Computed values

the aqueous cleavage of the Si-C bond of Si(OH)3-CH3 (a cluster model of a low-k organosilicate) by acid hydrolysis with H3O⁺, 1 further explicit water, etchant at 1 mol/L, dissociative path by DLPNO-CCSD(T)/CBS//B3LYP-D4 plus ωB97M-V/SMD solvation (remark: this method missed its lab check; the change with temperature is unreliable; with so few waters the barrier may be far off) -> log10(k_Eyring/s⁻¹) per bond at 80 °C with 1 mol/L etchant -12.7, log10(k_Eyring/s⁻¹) per bond at 160 °C with 1 mol/L etchant -9.3
H2SO4-induced splitting of In(OH)2(H2O)-AsH2 (InAs model cluster) at its In–As bond under aqueous conditions, pathway with the new ligand coordinating to the metal first, 3 additional explicit waters, preformed etchant complex at 1 mol/L by r2SCAN-D4/SMD//B3LYP-D4 (remark: this method missed its lab check; the change with temperature is unreliable; the metal has fewer neighbors than in many solids, so may react far more easily than its film; the metal may hold too few waters; ωB97M-V's barriers on metals are below measured ones) -> log₁₀(k_TST/s⁻¹) per bond (80 °C, [preassociated etchant] = 1 M) 0.6, log₁₀(k_TST/s⁻¹) per bond (160 °C, [preassociated etchant] = 1 M) 2.8
Si-Ge bond oxidation by H2O2 + HCl in water (SiGe, cluster model SiH(OH)2-GeH3), 3 extra explicit H2O, preassociated etchant at 1 mol/L, multistep oxidation by ωB97M-V/C-PCM//B3LYP-D4 (remark: this method missed its lab check; the change with temperature is unreliable; ωB97M-V's barriers for Ge and SiGe are far above those from measured etch rates) -> log₁₀(k_TST/s⁻¹) per bond (80 °C, [preassociated etchant] = 1 M) -0.2
the aqueous cleavage of the Si-N bond of Si(NH2)2(OH)-NHSiH3 (a cluster model of silicon nitride) by NH2OH (by its O), 3 further explicit waters, etchant at 1 mol/L, associative path by LC-ωPBE-D3(BJ)/SMD//B3LYP-D4 (remark: this method missed its lab check; a deeper minimum may come first, from which it would be higher; ωB97M-V's Si-N barriers are far below those from measured etch rates) -> log10(k_Eyring/s⁻¹) per bond at 25 °C with 1 mol/L etchant 2.5
Si–Si bond scission in SiH(OH)2-SiH3 (Si cluster model) by aqueous F⁻ in the presence of NH4⁺, 3 additional explicit water molecules, 1 M preassociated etchant, associative pathway by DLPNO-CCSD(T)/CBS//B3LYP-D4 plus ωB97M-V/SMD solvation (remark: this method missed its lab check; the change with temperature is unreliable) -> log₁₀(k_TST/s⁻¹) per bond (80 °C, [preassociated etchant] = 1 M) 3.4
Si–O bond breaking by OH⁻ in aqueous solution for Si(CH2OH)(OH)2–OSiH3, a cluster model of a low-k dielectric film or silane monolayer, 3 added explicit waters, c(etchant) = 1 mol/L, along the associative path by PBE0-D3(BJ)/SMD//B3LYP-D4 (remark: this method missed its lab check; the change with temperature is unreliable) -> log10(k_Eyring/s⁻¹) per bond at 80 °C with 1 mol/L etchant 4.8
HF-induced splitting of SiF3-OSiH3 (SiO2 model cluster) at its Si–O bond under aqueous conditions, 2 added explicit waters, c(etchant) = 1 mol/L, along the associative path by DLPNO-CCSD(T)/CBS//B3LYP-D4 plus ωB97M-V/SMD solvation (remark: this method missed its lab check; the change with temperature is unreliable) -> log10(k_Eyring/s⁻¹) per bond at 80 °C with 1 mol/L etchant 2.6
scission by aqueous OH⁻ of the Hf–N bond in a HfF3-NHHf(OH)3 cluster modeling the oxidized surface of hafnium nitride, hydrolysis reaction, 3 additional explicit waters, etchant concentration 1 mol/L by PBE0-D3(BJ)/SMD//B3LYP-D4 (remark: this method missed its lab check; the change with temperature is unreliable; the metal has fewer neighbors than in many solids, so may react far more easily than its film; the metal may hold too few waters; ωB97M-V's barriers on metals are below measured ones; forms with a further bridge, which can be much lower, were left out) -> log10(k_Eyring/s⁻¹) per bond at 80 °C with 1 mol/L etchant 0.9
the aqueous oxidation of the Si-H bond of SiH2(SiH3)-H (a cluster model of silicon) by H2O2 with HCl, 3 further explicit waters, etchant at 1 mol/L, its parts already together, one-step oxidation by r2SCAN-D4/SMD//B3LYP-D4 (remark: this method missed its lab check; the change with temperature is unreliable) -> log₁₀(k_TST/s⁻¹) per bond (80 °C, [preassociated etchant] = 1 M) -1.5
the aqueous cleavage of the Si-N bond of Si(OH)3-N(CH3)SiH3 (a cluster model of SiCN) by water, 3 further explicit waters, in pure water, associative path by LC-ωPBE-D3(BJ)/SMD//B3LYP-D4 (remark: this method missed its lab check; the change with temperature is unreliable; ωB97M-V's Si-N barriers are far below those from measured etch rates) -> log10 k (Eyring, per bond, k in s⁻¹, 80 °C, pure water) -0.5, log10 k (Eyring, per bond, k in s⁻¹, 160 °C, pure water) 0.5
the aqueous cleavage of the Si-Ge bond of SiH2(GeH3)-GeH3 (a cluster model of SiGe) by F⁻, 2 further explicit waters, etchant at 1 mol/L, associative path by r2SCAN-D4/SMD//B3LYP-D4 (remark: this method missed its lab check; the change with temperature is unreliable; ωB97M-V's barriers for Ge and SiGe are far above those from measured etch rates) -> log10(k_Eyring/s⁻¹) per bond at 80 °C with 1 mol/L etchant 2.7
NH3-assisted hydrolysis of the Ge–H bond in GeH3-H in aqueous solution, adduct-free direct pathway, 1 M etchant, 3 added explicit waters by DLPNO-CCSD(T)/CBS//B3LYP-D4 plus ωB97M-V/SMD solvation (remark: this method missed its lab check; the change with temperature is unreliable; ωB97M-V's barriers for Ge and SiGe are far above those from measured etch rates) -> log10(k_Eyring/s⁻¹) per bond at 80 °C with 1 mol/L etchant -12.7
Si–H bond-breaking reaction of Si(SiH3)3–H, a cluster model for Si, with F⁻(aq), no added explicit water, 1 mol L⁻¹ etchant, associative reaction path by PBE0-D3(BJ)/SMD//B3LYP-D4 (remark: this method missed its lab check; the change with temperature is unreliable; rough, as its top isn't a saddle; with so few waters the barrier may be far off) -> log10(k_Eyring/s⁻¹) per bond at 80 °C with 1 mol/L etchant -2.3
reaction in water in which H2SO5 oxidizes the Si–C bond of Si(OH)2F-CH3 (a molecular model of an organosilicate low-k material), 3 extra explicit H2O, preassociated etchant at 1 mol/L, multistep oxidation by r2SCAN-D4/SMD//B3LYP-D4 (remark: this method missed its lab check; the change with temperature is unreliable) -> log₁₀(k_TST/s⁻¹) per bond (80 °C, [preassociated etchant] = 1 M) -1.7, log₁₀(k_TST/s⁻¹) per bond (130 °C, [preassociated etchant] = 1 M) -1.1
splitting of the silicon–bromine bond of Si(SiH3)3–Br (a cluster mimicking silicon etched with a halogen) by OH⁻ in water, adduct-free direct pathway, 1 M etchant, 4 added explicit waters by LC-ωPBE-D3(BJ)/SMD//B3LYP-D4 (remark: this method missed its lab check; the change with temperature is unreliable; rough, as its top isn't a saddle) -> log10(k_Eyring/s⁻¹) per bond at 80 °C with 1 mol/L etchant 6.4
aqueous cleavage of the Si-O bond of Si(OSiH3)2(O⁻)-OSiH3 (a cluster model of SiO2 in an alkali) by HF, 3 added explicit waters, c(etchant) = 1 mol/L, along the associative path by LC-ωPBE-D3(BJ)/SMD//B3LYP-D4 (remark: this method missed its lab check; the change with temperature is unreliable) -> log10(k_Eyring/s⁻¹) per bond at 80 °C with 1 mol/L etchant 4.3
HF-induced splitting of Ti(OH)3-OTi(OH)3 (TiO2 model cluster) at its Ti–O bond under aqueous conditions, no additional explicit waters, 1 M etchant, path with the incoming group binding the metal first by r2SCAN-D4/SMD//B3LYP-D4 (remark: this method missed its lab check; the change with temperature is unreliable; the metal has fewer neighbors than in many solids, so may react far more easily than its film; the metal may hold too few waters; ωB97M-V's barriers on metals are below measured ones; forms with a further bridge, which can be much lower, were left out) -> log10(k_Eyring/s⁻¹) per bond at 80 °C with 1 mol/L etchant 3.2
cleavage of Si–P in SiH2(OH)–PH2 by NH2O⁻ (aq.), phosphorus-doped Si cluster model, 3 added explicit waters, c(etchant) = 1 mol/L, along the associative path by DLPNO-CCSD(T)/CBS//B3LYP-D4 plus ωB97M-V/SMD solvation (remark: this method missed its lab check; the change with temperature is unreliable) -> log10(k_Eyring/s⁻¹) per bond at 80 °C with 1 mol/L etchant 7.1
the aqueous cleavage of the Ge-H bond of GeH2(GeH3)-H (a cluster model of germanium) by water (helped by H3PO4), 3 further explicit waters, etchant at 1 mol/L, direct path with no adduct by r2SCAN-D4/SMD//B3LYP-D4 (remark: this method missed its lab check; the change with temperature is unreliable; ωB97M-V's barriers for Ge and SiGe are far above those from measured etch rates) -> log10(k_Eyring/s⁻¹) per bond at 80 °C with 1 mol/L etchant -9.2, log10(k_Eyring/s⁻¹) per bond at 160 °C with 1 mol/L etchant -6.8
oxidation of the Si–Si bond in the silicon cluster model SiF3-SiH2F by HO2⁻ in aqueous solution, explicit solvation by 3 extra waters, 1 molar etchant, oxidation in more than one elementary step by r2SCAN-D4/SMD//B3LYP-D4 (remark: this method missed its lab check; the change with temperature is unreliable) -> log10(k_Eyring/s⁻¹) per bond at 80 °C with 1 mol/L etchant 6.8